Simulation summary

rev-vdW-DF2//r2SCAN+rVV10 run on AlSb(110) surface without adsorbates, neutral Be atom on Al's site, surface cell area 1.61 nm² (remark: r2SCAN+rVV10 missed its lab check; may include the trapping of the dopant's carrier) finished: energy change on moving the atom from the sixth layer to the top layer = 0.09 eV, total-energy difference E_2nd layer − E_6th layer = 0.20 eV, segregation energy from the sixth atomic layer to the third atomic layer, negative if favourable = 0.01 eV, segregation energy from the sixth to the fourth atomic layer, negative if favourable = -0.01 eV
binary-encounter-Bethe (BEB) theory on Hartree-Fock orbitals with an ωB97M-V threshold run on gaseous VEt3(OH), name: triethyl(hydroxo)vanadium (remark: not checked against measurements) finished: total ionisation cross section σ_ion for 8 eV electrons = 0.0558 Å², total ionisation cross section σ_ion for 10 eV electrons = 0.227 Å², total ionisation cross section σ_ion for 12 eV electrons = 0.823 Å², total ionisation cross section σ_ion for 15 eV electrons = 2.49 Å², total ionisation cross section σ_ion for 20 eV electrons = 7.20 Å², total ionisation cross section σ_ion for 30 eV electrons = 14.3 Å²
r2SCAN+rVV10 run on amorphous HfF4, reaction Hf(Me2amd)* + F* + H(Me2amd)(g) → Hf(Me2amd)2* + HF(g) (Me2amd = N,N'-dimethylacetamidinate) at a top Hf atom (originally bonded to 6 F), surface unit cell of 1.39 nm² (remark: not checked against measurements; a state may be metastable; one site of one small amorphous model) finished: reaction energy for uptake of the ligand = 0.63 eV
DD-PBE0 on HSE06 geometries run on beta-gallium(III) oxide, native oxygen interstitial adjacent to hafnium replacing gallium (O_i–Hf_Ga), defect charge 0, S = 1/2, Ga position (6 × O, d_avg = 2.00 Å), ~C1 point symmetry (remark: this charge is never the stable one) finished: total spin population on the Ga atoms = -0.02 electrons, total spin population on the Hf atoms = -0.01 electrons, total spin population on the O atoms = 1.03 electrons
hybrid DFT (HSE06) run on monoclinic HfO2 (P21/c), Sr on Hf's site next to interstitial Li, net spin 1 μB at charge 0 and 0 μB at charge -1, in a metastable form at charge -1 (remark: one charge is never the lowest (negative U); such energies were too low in their lab check) finished: photon energy of vertical emission on electron capture at charge 0, if radiative = 3.08 eV
binary-encounter-Bethe (BEB) theory on G0W0 levels//ωB97X-D3(BJ) run on gaseous TaFCl, name: chlorofluorotantalum (remark: not checked against measurements; a ground state's spin is unsure) finished: peak value of the total electron ionisation cross-section Q_ion = 9.98 Å², energy of the electron-impact ionisation cross-section maximum = 72 eV
PBEsol on HSE06 geometries run on Si4O5N2-covered Si(001), interstitial H (charge +1; 5.4 Å into the Si from the interface; nearest its centre are H at 0.0 Å, Si at 1.6 Å and Si at 1.6 Å) in a stack (remark: atoms' shifts narrowly missed their lab check; one small model of the interface) finished: change in Si 2p binding energy on introducing the defect (initial-state model, 2-atom average at 1.6 Å from the defect centre) = 0.89 eV, initial-state shift in the 2p binding energy of one silicon atom caused by the defect centered 2.8 Å away = 0.36 eV, initial-state shift in the 2p binding energy of one silicon atom caused by the defect centered 3.0 Å away = 0.35 eV, change in Si 2p binding energy on introducing the defect (initial-state model, 2-atom average at 3.1 Å from the defect centre) = 0.37 eV, initial-state shift in the 2p binding energy of one silicon atom caused by the defect centered 3.2 Å away = 0.39 eV, initial-state shift in the 2p binding energy of one silicon atom caused by the defect centered 3.3 Å away = 0.38 eV
TASK run on interstitial oxygen near the interface between SiO2 and Si(110), located 5.7 Å from interface 2 within a-SiO2, at q = 0 bonded to 1 H + 1 O, at q = -2 bonded to 1 H + 1 Si (remark: one site in one model; one charge is only metastable; the defect moves or rebonds away from this site; not converged with the cell's size; the same calculation in HSE06 missed its lab check) finished: (-1/-2) charge transition level above the Si VBM = -0.49 eV
TASK run on hexagonal HfOsP (P-62m) (remark: not checked against measurements; the lattice has imaginary phonons at 295 K in one or more functionals) finished: a-axis ρ₀λ figure of merit in the constant-mean-free-path approximation = 30.2 ×10⁻¹⁶ Ω m², c-axis ρ₀λ figure of merit in the constant-mean-free-path approximation = 8.50 ×10⁻¹⁶ Ω m², product of bulk resistivity and electron mean free path, averaged over current directions, with constant mean free path = 16.3 ×10⁻¹⁶ Ω m²
r2SCAN+rVV10 run on Ru/o-HfO2/Ru stack in short circuit ((111)-oriented Pca2_1 film, (0001)-oriented metal), 6 cation planes thick, hcp Ru strained to fit the film, abrupt single-domain model, polarization counted from cubic fluorite, polarized from bottom to top, with one O vacancy just under cation plane 6 from the bottom (by its place in the cubic fluorite), on a site that is fourfold in the bulk, one per 45 Å², neutral cell (remark: not checked against measurements; the vacancy moved to another sort of site, and these values are for that one) finished: relaxed d_min(vac–Ru) = 1.79 Å, relaxed d_min(vac–O) = 2.33 Å, relaxed d_min(vac–Hf) = 2.10 Å
HSE06 ΔSCF on r2SCAN geometries run on amorphous GaZnO_x (Ga/Zn = 2/1), Ga atom (neighbours O at 1.78, 1.80 and 1.80 Å; nearest metal Zn at 2.99 Å; 2.55 Å from the defect) at an O vacancy (charge +2; the missing O was bonded to 3 Ga and 1 Zn; nearest metals Ga at 2.4 Å, Ga at 2.4 Å, Ga at 2.5 Å, Zn at 2.7 Å and Zn at 3.0 Å) (remark: not checked against measurements; a learned potential made the glass; includes a lasting rearrangement of the glass; without the cell's charged background, about 0.2 eV higher per unit of positive charge) finished: gallium 2p core-level binding energy minus its mean value in the film without defects = 1.23 eV
r2SCAN ΔSCF run on amorphous GaZnO_x (Ga/Zn = 1/5), nearest metal to an H on metal at an O vacancy holding two H (charge +2) (remark: not checked against measurements; a learned potential made the glass; some sites include a lasting rearrangement of the glass) finished: intersite spread in the chemical shift of the Ga 2p photoelectron binding energy (1σ, restricted to the 4 sites where that atom is Ga) = 0.15 eV
r2SCAN+rVV10 run on amorphous Sc2O3, reaction Sc-O + HF → Sc-F + H-O of one molecule with one Sc-O bond, at one 2.04 Å bond picked as typical, with the attacked Sc bonded to 5 O, and the leaving O to 4 Sc at angles of 88°, 89° and 134° to the bond (remark: a learned potential made the glass; other bonds change too; the molecule falls apart with no barrier; the attacked bond doesn't fully break) finished: zero-point energy correction to the reaction energy (relative to the free gas and the empty glass) = 0.12 eV
HISS run on a regular Hf-O bond near the interface of HfO2 on Si(001), 1.7 Å into the amorphous HfO2 from interface 1, the upper (001) face of Si against HfO2, total charge 0, reaction: among the atoms of Hf-O + H2O, a step that breaks Si-O, Hf-O and O-H and forms Si-O, Si-O and O-H (remark: one path at one site in one model; not checked against measurements) finished: energy of the initial state with respect to the neutral site plus free H2O = 0.36 eV, final-state energy relative to the isolated neutral site and gas-phase H2O = 1.91 eV
rev-vdW-DF2 on r2SCAN+rVV10 geometries run on a-Y2O3, one N2 molecule, deepest energy well in a single cell, centered 2.06 Å from the closest atom of the undisturbed matrix, with a closest contact of 2.49 Å between N and O (remark: not checked against measurements; a learned potential made the glass; bonds of the glass change) finished: incorporation energy relative to the isolated gas species (negative if bound) = 1.07 eV
a mean-field microkinetic model on optB88-vdW//rev-vdW-DF2 (worse than guessing on published processes) run on thermal ALD of Cu on Cu(111) from Cu(P(CH3)3)(acac), then H2, doses: 10 Pa for 2 s then 100 Pa for 10 s, with 5 s purges, acac: acetylacetonate (remark: this model missed its lab check; the model has no sink for the precursor's carbon, so any that stays limits growth; unlimited, CVD-like growth from an endless supply of gas, with solid C favoured) finished: net GPC (Cu, 400 °C) = 140 atoms/nm²
LAK on r2SCAN+rVV10 geometries run on HfS2 (P-3m1) with P on 2.08% of the S sites (6.2×10²⁰ cm⁻³), bulk layered material, ordered neutral dopants, lattice constants fixed at pristine r2SCAN+rVV10 values, SOC neglected (remark: not checked against measurements) finished: doping-induced energy shift of the lowest sublevel of the split minority-spin conduction band minimum = 0.000 eV, spectral weight w of the lowest-lying sublevel of the minority-spin conduction-band edge = 86 %, energy of the second-lowest minority-spin CBM-derived level relative to the undoped CBM = 0.175 eV, 2nd-lowest Ec sublevel spectral weight (minority spin) = 8 %
ωB97M-V/SMD//B3LYP-D4 run on wet-etch step in which aqueous HF2⁻ breaks the Si-O bond of the SiO2 cluster model Si(OH)2F-OSi(OH)3, 3 added explicit waters, c(etchant) = 1 mol/L, along the associative path (remark: this method missed its lab check) finished: largest free energy barrier at 25 °C measured from the reactants or any preceding minimum = 40.3 kJ/mol, log10(k_Eyring/s⁻¹) per bond at 25 °C with 1 mol/L etchant = 5.7
DFT (r2SCAN) run on Al on Ga's site with added H near the interface of amorphous Al2O3 on β-Ga2O3(-201), 7.0 Å on the β-Ga2O3 side of interface 1 (remark: one site in one model; its depth differs with its charge; this method missed its lab check) finished: O–H interatomic distance, q = +1 = 1.044 Å, oxygen–hydrogen harmonic stretching wavenumber, charge state +1 = 2278 cm⁻¹, anharmonic ν̃(O–H) stretch, charge state +1 = 1611 cm⁻¹, harmonic O-D stretching-mode wavenumber in the +1 charge state = 1658 cm⁻¹, anharmonic O-D stretch wavenumber at charge state +1 = 1276 cm⁻¹
LAK on r2SCAN geometries run on amorphous InGaO_x (In/Ga = 1/1), O atom (bonded to 1 In and 2 Ga; 2.96 Å from the defect) at interstitial H (charge +1; as a hydroxyl; nearest metals In at 2.4 Å, Ga at 2.4 Å, Ga at 2.5 Å, In at 2.6 Å and In at 3.8 Å) (remark: such values missed their lab check; a learned potential made the glass) finished: ¹⁷O QCC (C_Q) = 5.35 MHz
DLPNO-CCSD(T)/CBS//B3LYP-D4 plus ωB97M-V/SMD solvation run on Si–N bond-breaking reaction between H3PO4 and Si(NH2)2(OH)-NHSiH3 (silicon nitride in the cluster approximation) under aqueous conditions, no further explicit solvent waters, etchant at 1 M, associative pathway (remark: this method missed its lab check) finished: Gibbs free energy of the reactant complex relative to the separated reactants at 25 °C = -21.8 kJ/mol, Gibbs free energy of the first transition state (Si-O bond formation and H transfer) relative to the separated reactants at 25 °C = -1.7 kJ/mol, relative free energy ΔG of the adduct IM1 at 25 °C (separated reactants taken as zero) = -73.8 kJ/mol, ΔG(separated reactants → adduct Int2) at 25 °C = -45.8 kJ/mol, Gibbs energy ΔG of transition state 3 (hydrogen transfer step) with respect to infinitely separated reactants at 25 °C = -31.3 kJ/mol, free energy of adduct intermediate IM3 with respect to the isolated reactants at 25 °C = -55.3 kJ/mol
HISS run on near-interface V_O–H complex for SiO2 on polar-face 4H-SiC, 3.1 Å into the amorphous SiO2 from interface 1, the Si face (0001) of 4H-SiC against SiO2 (remark: one site in one model; its rebonding leaves an atom further out short of a bond; not checked against measurements) finished: hydrogen binding energy referenced to the isolated atom in the n-type limit (Fermi energy at the CBM of 4H-SiC, positive if favorable) = 1.96 eV
DFT (r2SCAN) run on Os (P63/mmc), Cr on Os's site finished: partial charge on chromium from Bader analysis = 0.95 e, magnetic moment on the Cr atom = 1.34 Bohr magnetons, trace of the relaxation volume tensor = -1.8 Å^3, d_min(Cr-Os) = 2.65 Å
hybrid DFT (HSE06) run on N_O near the a-HfO2/a-InGa3Zn2O8 interface, 1.9 Å into the amorphous HfO2 from interface 1, at a site bonded to 3 Hf + 1 Zn, Fermi level at the VBM of amorphous InGa3Zn2O8, against N2 molecules and O2 molecules (remark: one site in one model; includes a wider rearrangement of the stack; not converged with the cell's size; not checked against measurements) finished: defect formation energy E_f for q = +5 = -8.40 eV, defect formation energy E_f for q = +4 = -6.45 eV, defect formation energy E_f for q = +3 = -3.37 eV